First-principles data

1. HCl(a) → Cl(a) + H(a) on the Mo(110) surface predosed with carbon to a coverage of 5.3 atoms/nm², 1.12 nm² cell: harmonic transition-state theory on RPBE//rev-vdW-DF2 (remark: the layer has a lower arrangement that the search missed; any barrier to entering the layer is left out; the saddle is mainly another motion than the bond's breaking) log10 of the reaction probability per collision from the gas (300 °C, if the layer doesn't block it) -2.5